Calculated properties

N on O's site near the interface of amorphous Al2O3 on amorphous InGaZnO4 (2.7 Å into the amorphous InGaZnO4 from interface 2) was studied in HSE (remark: one site in one model; the glass itself may hold the carrier; the defect moves or rebonds away from this site; includes a wider rearrangement of the stack; an unsure charge correction; this method missed its lab check), where its transition level above valence band of amorphous InGaZnO4 (+4/-1) equals 2.10 eV. C on O's site with added H near the interface of amorphous SiO2 on amorphous InGaZnO4 (1.7 Å into the amorphous InGaZnO4 from interface 1) was studied in r²SCAN (remark: one site in one model; one charge is only metastable; the passivant doesn't stay bonded at the defect; a nearby site is lower; a lower state of another sort isn't counted; includes a wider rearrangement of the stack; an unsure charge correction; its depth differs with its charge; the same calculation in HSE06 missed its lab check), where its transition level above valence band of amorphous InGaZnO4 (+7/+5) equals 1.59 eV and its transition level above valence band of amorphous InGaZnO4 (+7/-1) equals 1.72 eV.